DFT results

Within DFT (PBE), Li2NbBiO6 (R3) (+2% uniaxial strain along [0001], other dimensions held) is found to have an electron effective mass of 0.64 m0.

Within DFT (LDA), a sheet of BaBi2Te4 is found to have a hole effective mass mh* harmonically averaged over directions of 0.492 m0.